DFT results

crystal & case & method & remark & result \\
\hline
amorphous InGaZnO4 quenched at 270 K/ps & O atom (bonded to 3 In and 1 Zn; 2.78 Å from the defect) at interstitial H (charge -1; as a hydroxyl; nearest metals In at 2.4 Å, In at 2.6 Å, Zn at 2.6 Å, Zn at 2.8 Å and Ga at 2.9 Å) & r²SCAN & not checked against measurements; a learned potential made the glass; it may ionize in a larger cell; metals trap two of the electrons, and in HSE06 such forms are almost never as stable as charge +1; includes a lasting rearrangement of the glass; without the cell's charged background, about 0.2 eV higher per unit of positive charge; with the core hole its sign may differ & O 1s binding energy shift without final-state effects, relative to the O average in the defect-free film -0.27 eV; O 1s binding energy shift in the initial-state approximation, relative to the same atom without the defect 0.11 eV \\
amorphous ternary oxide containing indium and zinc in a mole ratio of 1 to 3 & O atom (of a hydroxyl; neighbours Zn at 2.04 Å (which has 4 O), Zn at 2.14 Å (5 O), In at 2.21 Å (6 O); H at 1.015 Å; 1.01 Å from the defect) at interstitial H (charge -1; as a hydroxyl; nearest metals Zn at 2.3 Å, Zn at 2.5 Å, Zn at 2.7 Å, In at 2.7 Å and In at 2.7 Å) & r²SCAN & not checked against measurements; a learned potential made the glass; it may ionize in a larger cell; metals trap two of the electrons, and in HSE06 such forms are almost never as stable as charge +1; without the cell's charged background, about 0.2 eV higher per unit of positive charge; with the core hole its sign may differ & O 1s binding energy shift without final-state effects, relative to the O average in the defect-free film 0.33 eV; O 1s binding energy shift in the initial-state approximation, relative to the same atom without the defect 0.09 eV \\
amorphous In-Ga-Zn-O (In:Ga:Zn = 3:1:2) & O atom (bonded to 3 In and 1 Zn; 2.89 Å from the defect) at an O vacancy (charge 0; the missing O was bonded to 3 In and 1 Ga; nearest metals In at 1.5 Å, Ga at 1.8 Å, In at 2.3 Å, In at 2.4 Å and Zn at 3.0 Å) & r²SCAN & not checked against measurements; a learned potential made the glass; it may ionize in a larger cell; with the core hole its sign may differ & O 1s binding energy shift without final-state effects, relative to the O average in the defect-free film 0.06 eV; O 1s binding energy shift in the initial-state approximation, relative to the same atom without the defect -0.16 eV \\
amorphous In-Ga-Zn-O (In:Ga:Zn = 4:1:1) & O atom (bonded to 3 In; 2.78 Å from the defect) at interstitial H (charge -1; as a hydroxyl; nearest metals In at 2.6 Å, In at 2.6 Å, In at 2.7 Å, Ga at 3.1 Å and In at 3.1 Å) & r²SCAN & not checked against measurements; a learned potential made the glass; metals trap two of the electrons, and in HSE06 such forms are almost never as stable as charge +1; includes a lasting rearrangement of the glass; without the cell's charged background, about 0.2 eV higher per unit of positive charge; with the core hole its sign may differ & O 1s binding energy shift without final-state effects, relative to the O average in the defect-free film -0.32 eV; O 1s binding energy shift in the initial-state approximation, relative to the same atom without the defect -0.06 eV \\
amorphous In-Ga-Zn oxide (In:Ga:Zn = 1:2:1) & O atom (bonded to 2 Ga and 1 Zn; 2.48 Å from the defect) at an O vacancy holding two H (charge 0; as two H on metals; the missing O was bonded to 2 In, 1 Ga and 1 Zn; nearest metals Zn at 2.1 Å, In at 2.2 Å, Ga at 2.3 Å, In at 2.4 Å and In at 3.3 Å) & r²SCAN & not checked against measurements; a learned potential made the glass; with the core hole its sign may differ & O 1s binding energy shift without final-state effects, relative to the O average in the defect-free film -0.13 eV; O 1s binding energy shift in the initial-state approximation, relative to the same atom without the defect -0.01 eV \\
amorphous In-Ga-Zn oxide (In:Ga:Zn = 2:1:3) & O atom (bonded to 1 In, 1 Ga and 2 Zn; 3.46 Å from the defect) at interstitial H (charge -1; as H on metal; nearest metals Zn at 1.6 Å, Zn at 1.7 Å, Zn at 2.8 Å, Zn at 2.8 Å and Ga at 3.0 Å) & r²SCAN & not checked against measurements; a learned potential made the glass; usually not the lowest form at this charge; without the cell's charged background, about 0.2 eV higher per unit of positive charge; with the core hole its sign may differ & O 1s binding energy shift without final-state effects, relative to the O average in the defect-free film 0.23 eV; O 1s binding energy shift in the initial-state approximation, relative to the same atom without the defect -0.33 eV \\
amorphous ternary oxide containing indium and gallium in a mole ratio of 1 to 2 & O atom (bonded to 2 In and 1 Ga; 3.87 Å from the defect) at interstitial H (charge +1; as a hydroxyl; nearest metals Ga at 2.2 Å, Ga at 2.4 Å, Ga at 2.7 Å, Ga at 2.7 Å and Ga at 2.8 Å) & r²SCAN & not checked against measurements; a learned potential made the glass; includes a lasting rearrangement of the glass; without the cell's charged background, about 0.2 eV higher per unit of positive charge; with the core hole its sign may differ & O 1s binding energy shift without final-state effects, relative to the O average in the defect-free film 0.12 eV; O 1s binding energy shift in the initial-state approximation, relative to the same atom without the defect 0.05 eV \\
amorphous ternary oxide containing indium and gallium in a mole ratio of 3 to 1 & O atom (neighbours In at 2.05 Å (which has 4 O), In at 2.11 Å (6 O), In at 2.13 Å (4 O); 2.97 Å from the defect) at an O vacancy with one H 3.7 Å away (charge -1; as H on metal; the missing O was bonded to 2 In and 1 Ga; the metals nearest to the vacant site are In at 2.0 Å, In at 2.0 Å, In at 3.4 Å, In at 3.4 Å and In at 3.5 Å) & r²SCAN & not checked against measurements; a learned potential made the glass; metals trap two of the electrons, and in HSE06 such forms are almost never as stable as charge +1; without the cell's charged background, about 0.2 eV higher per unit of positive charge; with the core hole its sign may differ & O 1s binding energy shift without final-state effects, relative to the O average in the defect-free film -0.55 eV; O 1s binding energy shift in the initial-state approximation, relative to the same atom without the defect -0.71 eV \\
amorphous In-Zn oxide (In:Zn = 2:1) & O atom (bonded to 3 In; 2.93 Å from the defect) at interstitial H (charge -1; as a hydroxyl; nearest metals Zn at 2.1 Å, Zn at 2.4 Å, In at 2.7 Å, In at 2.8 Å and In at 2.9 Å) & r²SCAN & not checked against measurements; a learned potential made the glass; it may ionize in a larger cell; metals trap two of the electrons, and in HSE06 such forms are almost never as stable as charge +1; without the cell's charged background, about 0.2 eV higher per unit of positive charge; with the core hole its sign may differ & O 1s binding energy shift without final-state effects, relative to the O average in the defect-free film 0.25 eV; O 1s binding energy shift in the initial-state approximation, relative to the same atom without the defect 0.36 eV \\
amorphous ternary oxide containing gallium and zinc in a mole ratio of 2 to 1 & O atom (bonded to 2 Ga and 1 Zn; 3.16 Å from the defect) at an O vacancy (charge +2; the missing O was bonded to 2 Ga and 1 Zn; nearest metals Ga at 2.0 Å, Ga at 2.4 Å, Zn at 2.9 Å, Ga at 3.0 Å and Zn at 3.7 Å) & r²SCAN & not checked against measurements; a learned potential made the glass; includes a lasting rearrangement of the glass; without the cell's charged background, about 0.2 eV higher per unit of positive charge; with the core hole its sign may differ & O 1s binding energy shift without final-state effects, relative to the O average in the defect-free film 0.22 eV; O 1s binding energy shift in the initial-state approximation, relative to the same atom without the defect 0.48 eV \\
amorphous In-Ga-Zn-O (In:Ga:Zn = 1:3:2) & O atom (bonded to 2 Ga and 1 Zn; 2.73 Å from the defect) at interstitial H (charge +1; as a hydroxyl; nearest metals Zn at 2.5 Å, Zn at 2.5 Å, In at 2.6 Å, In at 2.7 Å and In at 2.8 Å) & r²SCAN & not checked against measurements; a learned potential made the glass; without the cell's charged background, about 0.2 eV higher per unit of positive charge; with the core hole its sign may differ & O 1s binding energy shift without final-state effects, relative to the O average in the defect-free film 0.26 eV; O 1s binding energy shift in the initial-state approximation, relative to the same atom without the defect 0.19 eV \\
amorphous In-Ga-Zn oxide (In:Ga:Zn = 2:1:2) & O atom (bonded to 1 Ga and 2 Zn; to 2 Ga and 2 Zn without the defect; 3.56 Å from the defect) at an O vacancy (charge +2; the missing O was bonded to 1 In, 1 Ga and 1 Zn; nearest metals Zn at 2.7 Å, Zn at 2.7 Å, Ga at 2.8 Å, In at 3.1 Å and Ga at 3.6 Å) & r²SCAN & not checked against measurements; a learned potential made the glass; includes a lasting rearrangement of the glass; without the cell's charged background, about 0.2 eV higher per unit of positive charge; with the core hole its sign may differ & O 1s binding energy shift without final-state effects, relative to the O average in the defect-free film -0.77 eV; O 1s binding energy shift in the initial-state approximation, relative to the same atom without the defect -0.92 eV \\
In2O3 in the amorphous state & O atom (bonded to 4 In; 3.93 Å from the defect) at interstitial H (charge -1; as a hydroxyl; nearest metals In at 2.6 Å, In at 2.7 Å, In at 2.7 Å, In at 2.7 Å and In at 2.9 Å) & r²SCAN & not checked against measurements; a learned potential made the glass; it may ionize in a larger cell; metals trap two of the electrons, and in HSE06 such forms are almost never as stable as charge +1; without the cell's charged background, about 0.2 eV higher per unit of positive charge; with the core hole its sign may differ & O 1s binding energy shift without final-state effects, relative to the O average in the defect-free film 0.37 eV; O 1s binding energy shift in the initial-state approximation, relative to the same atom without the defect 0.08 eV \\
amorphous ternary oxide containing indium and gallium in a mole ratio of 2 to 1 & O atom (bonded to 2 In and 1 Ga; 2.38 Å from the defect) at interstitial H (charge -1; as a hydroxyl; nearest metals Ga at 2.4 Å, In at 2.7 Å, In at 2.8 Å, Ga at 2.8 Å and In at 3.0 Å) & r²SCAN & not checked against measurements; a learned potential made the glass; it may ionize in a larger cell; metals trap two of the electrons, and in HSE06 such forms are almost never as stable as charge +1; without the cell's charged background, about 0.2 eV higher per unit of positive charge; with the core hole its sign may differ & O 1s binding energy shift without final-state effects, relative to the O average in the defect-free film -0.03 eV; O 1s binding energy shift in the initial-state approximation, relative to the same atom without the defect 0.18 eV \\
amorphous In-Ga-Zn-O (In:Ga:Zn = 5:1:6) & O atom (bonded to 3 In and 1 Zn; 3.51 Å from the defect) at interstitial H (charge +1; as a hydroxyl; nearest metals In at 2.5 Å, In at 2.6 Å, In at 2.7 Å, Ga at 2.7 Å and Zn at 3.0 Å) & r²SCAN & not checked against measurements; a learned potential made the glass; without the cell's charged background, about 0.2 eV higher per unit of positive charge; with the core hole its sign may differ & O 1s binding energy shift without final-state effects, relative to the O average in the defect-free film 0.02 eV; O 1s binding energy shift in the initial-state approximation, relative to the same atom without the defect 0.18 eV \\
amorphous In-Ga-Zn oxide (In:Ga:Zn = 2:3:1) & O atom (bonded to 1 In, 1 Ga and 2 Zn; 2.81 Å from the defect) at interstitial H (charge -1; as a hydroxyl; nearest metals Ga at 2.3 Å, In at 2.7 Å, In at 2.8 Å, In at 3.1 Å and Ga at 3.2 Å) & r²SCAN & not checked against measurements; a learned potential made the glass; it may ionize in a larger cell; metals trap two of the electrons, and in HSE06 such forms are almost never as stable as charge +1; without the cell's charged background, about 0.2 eV higher per unit of positive charge; with the core hole its sign may differ & O 1s binding energy shift without final-state effects, relative to the O average in the defect-free film 0.56 eV; O 1s binding energy shift in the initial-state approximation, relative to the same atom without the defect -0.06 eV \\
amorphous ternary oxide containing indium and gallium in a mole ratio of 1 to 5 & O atom (bonded to 3 Ga; 1.77 Å from the defect) at interstitial H (charge -1; as a hydroxyl; nearest metals Ga at 2.4 Å, Ga at 2.5 Å, In at 2.6 Å, Ga at 3.0 Å and Ga at 3.1 Å) & r²SCAN & not checked against measurements; a learned potential made the glass; metals trap two of the electrons, and in HSE06 such forms are almost never as stable as charge +1; without the cell's charged background, about 0.2 eV higher per unit of positive charge; with the core hole its sign may differ & O 1s binding energy shift without final-state effects, relative to the O average in the defect-free film -0.01 eV; O 1s binding energy shift in the initial-state approximation, relative to the same atom without the defect -0.03 eV \\
amorphous In-Zn oxide (In:Zn = 1:2) & O atom (neighbours Zn at 1.98 Å (which has 4 O), Zn at 1.99 Å (4 O), Zn at 2.02 Å (4 O), In at 2.15 Å (5 O)), defect-free, quenched sample 4 & r²SCAN & not checked against measurements; a learned potential made the glass & O 1s binding energy shift without final-state effects, relative to the O average in the defect-free film 0.42 eV \\
amorphous In-Ga-Zn oxide (In:Ga:Zn = 1:4:1) & O atom (bonded to 1 In, 1 Ga and 1 Zn; 3.57 Å from the defect) at interstitial H (charge -1; as a hydroxyl; nearest metals Ga at 2.4 Å, In at 2.7 Å, Ga at 3.0 Å, Ga at 3.3 Å and Ga at 3.4 Å) & r²SCAN & not checked against measurements; a learned potential made the glass; metals trap two of the electrons, and in HSE06 such forms are almost never as stable as charge +1; includes a lasting rearrangement of the glass; without the cell's charged background, about 0.2 eV higher per unit of positive charge; with the core hole its sign may differ & O 1s binding energy shift without final-state effects, relative to the O average in the defect-free film 0.04 eV; O 1s binding energy shift in the initial-state approximation, relative to the same atom without the defect 0.58 eV \\
amorphous In-Ga oxide (In:Ga = 1:1) & O atom (bonded to 3 In and 1 Ga; 2.85 Å from the defect) at interstitial H (charge +1; as a hydroxyl; nearest metals Ga at 2.4 Å, In at 2.6 Å, In at 2.6 Å, In at 2.7 Å and In at 2.9 Å) & r²SCAN & not checked against measurements; a learned potential made the glass; without the cell's charged background, about 0.2 eV higher per unit of positive charge; with the core hole its sign may differ & O 1s binding energy shift without final-state effects, relative to the O average in the defect-free film -0.03 eV; O 1s binding energy shift in the initial-state approximation, relative to the same atom without the defect 0.14 eV \\
amorphous ternary oxide containing gallium and zinc in a mole ratio of 1 to 2 & O atom (bonded to 4 Zn; 3.85 Å from the defect) at interstitial H (charge -1; as a hydroxyl; nearest metals Zn at 2.5 Å, Ga at 2.5 Å, Zn at 2.6 Å, Zn at 2.7 Å and Zn at 3.0 Å) & r²SCAN & not checked against measurements; a learned potential made the glass; metals trap two of the electrons, and in HSE06 such forms are almost never as stable as charge +1; includes a lasting rearrangement of the glass; without the cell's charged background, about 0.2 eV higher per unit of positive charge; with the core hole its sign may differ & O 1s binding energy shift without final-state effects, relative to the O average in the defect-free film 0.10 eV; O 1s binding energy shift in the initial-state approximation, relative to the same atom without the defect 0.45 eV \\
amorphous In-Ga-Zn-O (In:Ga:Zn = 5:1:3) & O atom (of a hydroxyl; neighbours In at 2.10 Å (which has 5 O), In at 2.23 Å (6 O); H at 0.969 Å; 0.97 Å from the defect) at interstitial H (charge -1; as a hydroxyl; nearest metals In at 2.5 Å, In at 2.6 Å, In at 2.6 Å, Ga at 2.7 Å and Zn at 3.0 Å) & r²SCAN & not checked against measurements; a learned potential made the glass; it may ionize in a larger cell; metals trap two of the electrons, and in HSE06 such forms are almost never as stable as charge +1; without the cell's charged background, about 0.2 eV higher per unit of positive charge; with the core hole its sign may differ & O 1s binding energy shift without final-state effects, relative to the O average in the defect-free film 1.15 eV; O 1s binding energy shift in the initial-state approximation, relative to the same atom without the defect 1.55 eV \\
amorphous ternary oxide containing indium and zinc in a mole ratio of 1 to 1 & O atom (bonded to 4 Zn; 2.75 Å from the defect) at an O vacancy (charge 0; the missing O was bonded to 1 In and 2 Zn; nearest metals Zn at 1.7 Å, In at 1.8 Å, Zn at 2.3 Å, Zn at 3.4 Å and Zn at 3.5 Å) & r²SCAN & not checked against measurements; a learned potential made the glass; the structure isn't a minimum in HSE06; with the core hole its sign may differ & O 1s binding energy shift without final-state effects, relative to the O average in the defect-free film 0.11 eV; O 1s binding energy shift in the initial-state approximation, relative to the same atom without the defect 0.12 eV \\
Ga2O3 in the amorphous state & O atom (bonded to 3 Ga; 2.96 Å from the defect) at an O vacancy with one H 3.0 Å away (charge -1; as H on metal; the missing O was bonded to 3 Ga; the metals nearest to the vacant site are Ga at 1.5 Å, Ga at 1.8 Å, Ga at 2.3 Å, Ga at 3.2 Å and Ga at 3.5 Å) & r²SCAN & not checked against measurements; a learned potential made the glass; metals trap two of the electrons; without the cell's charged background, about 0.2 eV higher per unit of positive charge; with the core hole its sign may differ & O 1s binding energy shift without final-state effects, relative to the O average in the defect-free film 0.02 eV; O 1s binding energy shift in the initial-state approximation, relative to the same atom without the defect -0.32 eV \\
amorphous In-Ga-Zn oxide (In:Ga:Zn = 1:3:6) & O atom (bonded to 1 In, 1 Ga and 1 Zn; 2.93 Å from the defect) at an O vacancy holding one H (charge +1; as H on metal; the missing O was bonded to 2 Ga and 1 Zn; nearest metals Ga at 1.8 Å, Ga at 1.8 Å, Zn at 2.6 Å, Zn at 3.2 Å and Ga at 3.4 Å) & r²SCAN & not checked against measurements; a learned potential made the glass; without the cell's charged background, about 0.2 eV higher per unit of positive charge; with the core hole its sign may differ & O 1s binding energy shift without final-state effects, relative to the O average in the defect-free film -0.10 eV; O 1s binding energy shift in the initial-state approximation, relative to the same atom without the defect 0.10 eV \\
amorphous In-Ga-Zn oxide (In:Ga:Zn = 2:1:1) & O atom (bonded to 1 In and 2 Ga; to 2 In and 2 Ga without the defect; 2.92 Å from the defect) at an O vacancy (charge +2; the missing O was bonded to 2 Ga and 1 Zn; nearest metals Ga at 1.8 Å, Zn at 1.9 Å, Ga at 2.7 Å, Ga at 2.7 Å and Ga at 3.4 Å) & r²SCAN & not checked against measurements; a learned potential made the glass; without the cell's charged background, about 0.2 eV higher per unit of positive charge; with the core hole its sign may differ & O 1s binding energy shift without final-state effects, relative to the O average in the defect-free film 0.84 eV; O 1s binding energy shift in the initial-state approximation, relative to the same atom without the defect -0.06 eV \\
amorphous ternary oxide containing indium and zinc in a mole ratio of 1 to 5 & O atom (bonded to 4 Zn; 3.02 Å from the defect) at an O vacancy (charge +2; the missing O was bonded to 2 In and 2 Zn; nearest metals Zn at 2.3 Å, Zn at 2.4 Å, In at 2.4 Å, In at 2.7 Å and Zn at 2.9 Å) & r²SCAN & not checked against measurements; a learned potential made the glass; without the cell's charged background, about 0.2 eV higher per unit of positive charge; with the core hole its sign may differ & O 1s binding energy shift without final-state effects, relative to the O average in the defect-free film -0.03 eV; O 1s binding energy shift in the initial-state approximation, relative to the same atom without the defect 0.39 eV \\
amorphous Ga-Zn oxide (Ga:Zn = 1:5) & O atom (bonded to 4 Zn; 3.80 Å from the defect) at an O vacancy holding one H (charge -1; as H on metal; the missing O was bonded to 5 Zn; nearest metals Zn at 2.0 Å, Zn at 2.0 Å, Zn at 2.2 Å, Zn at 2.4 Å and Zn at 2.5 Å) & r²SCAN & not checked against measurements; a learned potential made the glass; it may ionize in a larger cell; metals trap two of the electrons, and in HSE06 such forms are almost never as stable as charge +1; without the cell's charged background, about 0.2 eV higher per unit of positive charge; with the core hole its sign may differ & O 1s binding energy shift without final-state effects, relative to the O average in the defect-free film -0.34 eV; O 1s binding energy shift in the initial-state approximation, relative to the same atom without the defect -0.24 eV \\
amorphous In-Ga-Zn-O (In:Ga:Zn = 1:1:2) & O atom (bonded to 2 In, 1 Ga and 1 Zn; 3.11 Å from the defect) at an O vacancy (charge 0; the missing O was bonded to 1 In, 1 Ga and 2 Zn; nearest metals Zn at 1.8 Å, In at 1.9 Å, Zn at 1.9 Å, Ga at 2.5 Å and Zn at 3.4 Å) & r²SCAN & not checked against measurements; a learned potential made the glass; with the core hole its sign may differ & O 1s binding energy shift without final-state effects, relative to the O average in the defect-free film 0.54 eV; O 1s binding energy shift in the initial-state approximation, relative to the same atom without the defect 0.10 eV \\
amorphous In-Ga-Zn-O (In:Ga:Zn = 4:2:3) & O atom (bonded to 1 In, 1 Ga and 1 Zn; 3.34 Å from the defect) at an O vacancy (charge +2; the missing O was bonded to 2 In, 1 Ga and 1 Zn; nearest metals In at 2.1 Å, Zn at 2.3 Å, Ga at 2.5 Å, In at 2.7 Å and In at 3.4 Å) & r²SCAN & not checked against measurements; a learned potential made the glass; without the cell's charged background, about 0.2 eV higher per unit of positive charge; with the core hole its sign may differ & O 1s binding energy shift without final-state effects, relative to the O average in the defect-free film -0.11 eV; O 1s binding energy shift in the initial-state approximation, relative to the same atom without the defect 0.14 eV \\
amorphous ternary oxide containing gallium and zinc in a mole ratio of 1 to 1 & O atom (bonded to 2 Ga and 1 Zn; 2.90 Å from the defect) at interstitial H (charge -1; as a hydroxyl; nearest metals Ga at 2.5 Å, Ga at 2.6 Å, Zn at 2.6 Å, Zn at 2.9 Å and Zn at 3.4 Å) & r²SCAN & not checked against measurements; a learned potential made the glass; metals trap two of the electrons; includes a lasting rearrangement of the glass; without the cell's charged background, about 0.2 eV higher per unit of positive charge; with the core hole its sign may differ & O 1s binding energy shift without final-state effects, relative to the O average in the defect-free film -0.13 eV; O 1s binding energy shift in the initial-state approximation, relative to the same atom without the defect -0.24 eV \\
amorphous ternary oxide containing gallium and zinc in a mole ratio of 5 to 1 & O atom (bonded to 3 Ga; 2.64 Å from the defect) at an O vacancy holding two H (charge +2; as one H on metal and a hydroxyl; the missing O was bonded to 3 Ga; nearest metals Ga at 1.6 Å, Ga at 2.6 Å, Ga at 3.0 Å, Ga at 3.3 Å and Ga at 3.3 Å) & r²SCAN & not checked against measurements; a learned potential made the glass; without the cell's charged background, about 0.2 eV higher per unit of positive charge; with the core hole its sign may differ & O 1s binding energy shift without final-state effects, relative to the O average in the defect-free film 0.18 eV; O 1s binding energy shift in the initial-state approximation, relative to the same atom without the defect 0.39 eV \\